DFT results

[r²SCAN+rVV10] I4/mmm La2O2Te(103) on I4/mmm Nd2O2Te(103): interfacial work of separation = 1.75 J m-2, minimum atom–atom distance between film and substrate = 2.35 Å, interface dipole Δ = -0.208 eV
[r²SCAN+rVV10] MoSe2(0001) covered by ZrSiO4(100): interfacial work of separation = 0.382 J m-2, minimum atom–atom distance between film and substrate = 3.02 Å, interface dipole Δ = 0.199 eV
[r²SCAN+rVV10] F-43m TiCoSb(110) on Pnma Sb2Se3(100): interfacial work of separation = 1.70 J m-2, minimum atom–atom distance between film and substrate = 2.38 Å, interface dipole Δ = -0.225 eV
[r²SCAN+rVV10] K2PtCl6(100) covered by RuAl(100) (remark: this method failed a lab check: work of separation): interfacial work of separation = 1.41 J m-2
[r²SCAN+rVV10] MoSe2(0001) covered by SrCuAs(0001): interfacial work of separation = 0.662 J m-2, minimum atom–atom distance between film and substrate = 3.08 Å, interface dipole Δ = -2.57 eV
[r²SCAN+rVV10] TiNb3O6(10-11) covered by GaP(110): interfacial work of separation = 0.948 J m-2, minimum atom–atom distance between film and substrate = 1.97 Å, interface dipole Δ = 0.988 eV
[r²SCAN+rVV10] rhombohedral LaAlO3(0001) covered by ZnPdF6(01-12): interfacial work of separation = 1.66 J m-2, minimum atom–atom distance between film and substrate = 1.76 Å, interface dipole Δ = 2.63 eV
[r²SCAN+rVV10] LaPd3(110) covered by fcc Co(110): interfacial work of separation = 3.49 J m-2, minimum atom–atom distance between film and substrate = 2.45 Å, CPD = 0.447 eV
[r²SCAN+rVV10] MgPd(110) covered by Ta2N(0001), coincidence cell 4: interfacial work of separation = 3.51 J m-2, minimum atom–atom distance between film and substrate = 2.57 Å, CPD = 0.952 eV
[r²SCAN+rVV10] CuBr(110) covered by GaAs(110): interfacial work of separation = 0.910 J m-2, minimum atom–atom distance between film and substrate = 2.29 Å, interface dipole Δ = -0.143 eV
[r²SCAN+rVV10] SrWO4(001) covered by CoAsS(100), coincidence cell 2: interfacial work of separation = 0.975 J m-2, minimum atom–atom distance between film and substrate = 2.12 Å, interface dipole Δ = 0.891 eV
[r²SCAN+rVV10] InP(110) covered by Ba2ZnN2(110), coincidence cell 2: interfacial work of separation = 1.10 J m-2, minimum atom–atom distance between film and substrate = 1.70 Å, interface dipole Δ = -2.68 eV
[r²SCAN+rVV10] ZrTe5(010) covered by 1T'-MoTe2(001): interfacial work of separation = 0.211 J m-2, minimum atom–atom distance between film and substrate = 3.68 Å, CPD = 0.0845 eV
[r²SCAN+rVV10] Ru(0001) covered by YGe(111), coincidence cell 3: interfacial work of separation = 3.48 J m-2, minimum atom–atom distance between film and substrate = 2.44 Å, CPD = -1.40 eV
[r²SCAN+rVV10] P6/mmm LaZn5(10-10) on Fm-3m Co2MnAl(110): interfacial work of separation = 3.42 J m-2, minimum atom–atom distance between film and substrate = 2.34 Å, CPD = -0.518 eV
[r²SCAN+rVV10] Pm-3m LaPd3(111) on P63/m Ba4Ta2O9(0001) (remark: this method failed a lab check: work of separation): interfacial work of separation = 1.03 J m-2